| compound | space group | method | remark | result |
|---|---|---|---|---|
| FeIr2Ge4 | C2/m | r²SCAN | - | magnetic moment per atom 0.0 μB/atom |
| barium zinc orthosilicate | Cm, monoclinic | r²SCAN | - | absolute value of the nuclear quadrupole coupling constant of zinc 4.62 MHz; highest Zn NQR frequency 1.23 MHz; Si-site Vzz -0.178 ×10²¹ V/m²; electric field gradient asymmetry η at the silicon nucleus 0.25 |
| RhRu3La2Ge4 | P-4m2, tetragonal | r²SCAN | metallic, and in good metals electrons carry most of the heat | electronic contribution to the thermal conductivity at 300 K (Wiedemann–Franz law) 29 W/m-K; bulk-to-shear modulus ratio 1.77; speed of sound (longitudinal) 5.02 km/s; transverse sound velocity 2.85 km/s; mean acoustic wave velocity 3.17 km/s; T_Debye 354 K; minimal lattice thermal conductivity (k_min) 0.84 W/m-K |
| YP2 | P21/c, monoclinic | r²SCAN | - | interband threshold energy Eib 0.99 eV; percentage of solar radiation absorbed by an opaque slab 58 %; luminous transmittance T_lum for a 10 nm thin film 32 %; spectral width of the indefinite-permittivity range 0.00 eV; average interband ε₂ between 800 and 2500 nm 2.6 |